DFT results

transition-state theory on r2SCAN+rVV10 run on W(110) (clean surface), reaction MoOCl4 → MoOCl3* + Cl* at a full inhibitor layer of butylphosphonic acid (bound by BuPO3H2 → PC4H10O3* + ½ H2; 5.4 per nm²), less one molecule per cell,, supercell area 1.48 nm², p_gas = 10 Pa (remark: not checked against measurements; each molecule is taken to wait as the bound ion; the adsorbed precursor is ionized, so this holds only at about one per cell; the inhibitors move aside, over an unknown barrier; the reference layer relaxed to a lower form; with estimated vibrations) finished: activation energy for reaction out of the adsorbed state from the Arrhenius equation at 400 °C = 0.70 eV, log10 A (s⁻¹), reaction from the adsorbed state, 400 °C = 11.8, log10 of the surface reaction rate constant relative to the adsorbed state, k in s⁻¹, T = 400 °C = 6.6, base-10 logarithm of the per-site forward rate in s⁻¹ at 400 °C, assuming no reverse reaction = 4.1
transition-state theory on ωB97M-V//r2SCAN+rVV10 run on amorphous Al2O3 with 7.2 OH per nm², reaction O-H* + SiMe3Cl → O-SiMe3* + HCl (SiMe3Cl = chlorotrimethylsilane), 1.11 nm² cell, gas at 10 Pa (remark: r2SCAN+rVV10 missed its lab check on sticking probabilities; a lower path may exist; one patch of a glass that a learned potential made; other bonds change too; the slab has a lower form) finished: activation energy for reaction out of the adsorbed state from the Arrhenius equation at 250 °C = 0.54 eV, log10 of the surface reaction rate constant relative to the adsorbed state, k in s⁻¹, T = 250 °C = 5.7, common logarithm of the rate coefficient for the reverse process (per second) at 250 °C = 5.8, log10 of the reactive sticking probability at 250 °C = -4.6
transition-state theory on HSE06-D3(BJ)//r2SCAN+rVV10 run on SiOCH, modeled as methylated amorphous SiO2 with 2.8 Si-CH3 and 1.4 OH per nm², reaction OctSH → C8H17S* + H* (by S-H scission, opening one of the surface's Si-O bonds; OctSH = 1-octanethiol), supercell area 2.90 nm², p_gas = 10 Pa (remark: r2SCAN+rVV10 missed its lab check on sticking probabilities; one patch of a glass that a learned potential made; the slab may have a lower form) finished: activation energy for reaction out of the adsorbed state from the Arrhenius equation at 250 °C = 1.34 eV, log10 of the surface reaction rate constant relative to the adsorbed state, k in s⁻¹, T = 250 °C = -0.6, common logarithm of the rate coefficient for the reverse process (per second) at 250 °C = 3.2, base-10 logarithm of the per-site forward rate in s⁻¹ at 250 °C, assuming no reverse reaction = -6.4
transition-state theory on rev-vdW-DF2//r2SCAN+rVV10 run on bare Ru(0001), reaction HfCp(NMe2)3 → C11H22HfN3* + H* (by C-H scission; HfCp(NMe2)3 = (cyclopentadienyl)tris(dimethylamido)hafnium) at a full inhibitor layer of thiophene (bound by thiophene → C4H4S*; 2.5 per nm²), less one molecule per cell,, 1.57 nm² cell, gas at 10 Pa (remark: not checked against measurements; with estimated vibrations) finished: activation energy for reaction out of the adsorbed state from the Arrhenius equation at 250 °C = 0.39 eV, log10 of the surface reaction rate constant relative to the adsorbed state, k in s⁻¹, T = 250 °C = 9.3, common logarithm of the rate coefficient for the reverse process (per second) at 250 °C = 10.4, log10 of the reactive sticking probability at 250 °C = -4.2
transition-state theory on r2SCAN+rVV10 run on amorphous HfO2 with 6.7 OH per nm², reaction O-H* + MoO2Br2 → O-MoO2Br* + HBr, 1.19 nm² cell, gas at 10 Pa (remark: this method missed its lab check on sticking probabilities; one patch of a glass that a learned potential made; with estimated vibrations) finished: activation energy for reaction out of the adsorbed state from the Arrhenius equation at 250 °C = 0.84 eV, log10 A (s⁻¹), reaction from the adsorbed state, 250 °C = 13.1, log10 of the surface reaction rate constant relative to the adsorbed state, k in s⁻¹, T = 250 °C = 5.0, common logarithm of the rate coefficient for the reverse process (per second) at 250 °C = 9.4, log10 of the reactive sticking probability at 250 °C = 0.0
transition-state theory on r2SCAN+rVV10 run on a-Si3N4 slab terminated by NH2 (4.3 nm⁻²) and NH (4.3 nm⁻²), reaction [C4H6O2]H* + RuO4 → [C4H6O2]ORuO2(OH)* at a full inhibitor layer of butanoic acid (bound by nPrCOOH + NH2* → C4H7O2* + NH3; 4.3 per nm²), less one molecule per cell,, supercell area 1.16 nm², p_gas = 10 Pa (remark: not checked against measurements; its edge-sharing tetrahedra may be unusually reactive; one patch of a glass that a learned potential made; the slab has a lower form; with estimated vibrations) finished: activation energy for reaction out of the adsorbed state from the Arrhenius equation at 250 °C = 1.00 eV, log10 A (s⁻¹), reaction from the adsorbed state, 250 °C = 12.3, log10 of the surface reaction rate constant relative to the adsorbed state, k in s⁻¹, T = 250 °C = 2.7, common logarithm of the rate coefficient for the reverse process (per second) at 250 °C = -2.8, log10 of the reactive sticking probability at 250 °C = -8.9
transition-state theory on r2SCAN+rVV10 run on Mo(110) (clean surface), reaction [C2H5S]* + Mo(CO)6 → [C2H5S]Mo(CO)5* + CO at a full inhibitor layer of ethanethiol (bound by EtSH → C2H5S* + ½ H2; 5.9 per nm²), less one molecule per cell,, supercell area 1.54 nm², p_gas = 10 Pa (remark: not checked against measurements; from a constrained structure, not a true saddle; with estimated vibrations) finished: activation energy for reaction out of the adsorbed state from the Arrhenius equation at 250 °C = 0.94 eV, log10 A (s⁻¹), reaction from the adsorbed state, 250 °C = 10.4, log10 of the surface reaction rate constant relative to the adsorbed state, k in s⁻¹, T = 250 °C = 1.4, log10 of the reactive sticking probability at 250 °C = -12.8
transition-state theory on optB88-vdW//r2SCAN+rVV10 run on a-TiO2 (4.1 OH/nm²), reaction O-H* + Ti(NMe2)4 → O-Ti(NMe2)3* + HNMe2 (Ti(NMe2)4 = tetrakis(dimethylamido)titanium) at a full inhibitor layer of aniline (bound by aniline + OH* → C6H6N* + H2O; 2.7 per nm²), less one molecule per cell,, supercell area 1.46 nm², p_gas = 10 Pa (remark: not checked against measurements; one patch of a glass that a learned potential made; with estimated vibrations) finished: activation energy for reaction out of the adsorbed state from the Arrhenius equation at 250 °C = 0.75 eV, log10 of the surface reaction rate constant relative to the adsorbed state, k in s⁻¹, T = 250 °C = 5.9, common logarithm of the rate coefficient for the reverse process (per second) at 250 °C = -1.2, log10 of the reactive sticking probability at 250 °C = -0.1